Formula  Case  Method  Remark  Energy referenced to the polar configuration [meV per 8-atom cell]
NbOI2-type TaOFCl monolayer, F above / Cl below  in a form with no polar shift, on the polar form's lattice  DFT (PBEsol)  not checked against measurements; it has no polar well  0.01
an NbOI2-type monolayer of TaOI2  in a form with no polar shift, on the polar form's lattice  r2SCAN+rVV10  not checked against measurements; it has no polar well  0.0
NbOI2-type TaOClBr monolayer, Cl above / Br below  in a form with no polar shift, on the polar form's lattice  DFT-LDA  not checked against measurements; it has no polar well  0.01
NbOI2-type NbOFCl monolayer, F above / Cl below  in a form with no polar shift, on the polar form's lattice  HSE06 on r2SCAN+rVV10 geometries  not checked against measurements  33.24